DFT results

formula & space group & case & measured & theory & remark & result \\
\hline
h-BN & P63/mmc & - & cohesive energy = 6.6 eV per atom (hexagonal) & AFQMC & - & atomization energy per atom 6.767 eV per atom \\
Cd4SSe2Te & C2/m & - & - & HSE06 hybrid DFT & - & heat of formation -0.55 eV per atom \\
RbAuO2 & Cmcm & - & - & r2SCAN meta-GGA & - & computed bandgap energy 1.95 eV \\
CaSnAs2 & I-42d & - & - & DFT (PBEsol) & doubtful & ε∞ (isotropic average) 11.90; long-wavelength refractive index n∞ averaged over polarisation directions 3.449 \\
CsScCdI6 & P312 & - & - & DFT-LDA & - & heat of formation -1.39 eV per atom \\
HfSnS4 & P-3m1 & (0001) biaxial strain, ε = +1% & - & CAM-B3LYP & - & computed bandgap energy 4.76 eV \\
CuAg2Pd & I4/mmm & - & - & HSE06 hybrid DFT & - & lowest ω_opt(Γ) (< 0 if imaginary) 112.0 cm-1 \\
Zr2Cd & P6_3/mmc & fixed Zr2In cell & - & r2SCAN meta-GGA & - & computed bandgap energy 0.00 eV \\
V4FeW3 & Im-3m & under +5.4% shear between [110] and [001] & - & r2SCAN meta-GGA & without LO-TO splitting & highest Γ-point phonon frequency 332 cm-1 \\
In2Ga3As4P & Cm & - & - & optB86b-vdW & doubtful: it includes the strain energy of another functional's geometry & mixing energy relative to Ga5As4P and In5As4P in the Imm2 structure 15.79 meV per atom \\
Na2AcBiSe4 & P2/m & - & - & SOGGA11 & - & harmonic average of the effective mass of holes over crystal directions 0.596 m_0 \\
Lu2Si2O7 & C2/m & at 12 GPa & - & r2SCAN meta-GGA & without LO-TO splitting & highest Γ-point phonon frequency 1149 cm-1 \\
ScLaSi2 & Amm2 & - & - & DFT (PBEsol) & - & electronic density of states near the Fermi level (within about 0.2 eV) 0.788 states/eV per atom; average Fermi velocity 2.570 10⁵ m/s; isotropic shear modulus μ (Hill approximation) 45.12 GPa; isotropic Young's modulus in the Voigt–Reuss–Hill (VRH) scheme 114.5 GPa; orientationally averaged unscreened plasma frequency 2.991 eV; orientationally averaged ρλ figure of merit 18.64 10⁻¹⁶ Ω m² \\
Mn2HfGeN4 & Cm & - & - & DFT (PBEsol) & not the ground state; doubtful: two programs disagree under PBEsol & heat of formation -0.11 eV per atom \\
HfTiAg & P4/nmm & - & - & HSE06 hybrid DFT & without LO-TO splitting & highest Γ-point phonon frequency 291 cm-1 \\
PtAl4 & I4/mmm & - & - & MS1 & - & mean atomic volume 15.6 Å³ per atom \\
HfMo2N & Cmmm & - & - & r2SCAN meta-GGA & - & mean atomic volume 14.5 Å³ per atom \\
Lu3Ni2O6 & I4/mmm & - & - & DFT (PBEsol) & - & electronic density of states near the Fermi level (within about 0.4 eV) 0.281 states/eV per atom; c11 375.6 GPa; c12 176.9 GPa; c13 66.05 GPa; c33 282.1 GPa; c44 -7.23 GPa \\
Sr3BeN2O & P4/mmm & - & - & DFT (PBEsol) & - & θD from elastic constants 371.3 K \\
Mg2TaIn & P4/mmm & fixed Mg2HfIn cell & - & WC+SOC & - & electronic density of states near the Fermi level (within about 0.2 eV) 0.433 states/eV per atom; average Fermi velocity 4.363 10⁵ m/s \\
zinc oxide (ZnO) & P6_3mc & (11-20) biaxial strain, ε = +1% & - & PET-MAD-S 1.6 (machine-learned potential) & without LO-TO splitting & highest Γ-point phonon frequency 554 cm-1 \\
SnZnSe2 & P6_3mc & fixed SnZnS2 cell & - & r²SCAN+rVV10 & - & average nearest-neighbor distance 2.471 Å; d_avg (Se site to first-shell neighbours) 2.530 Å \\
Cs2TeI4 & I4/mmm & - & - & DFT (PBEsol) & - & electron band mass 0.49 m_0 \\
Ba2RhVO6 & Fm-3m & fixed Ba2RhTaO6 cell & - & DFT-LDA & doubtful: the gap is so narrow that the bands may be crossed or inverted & computed bandgap energy 0.14 eV \\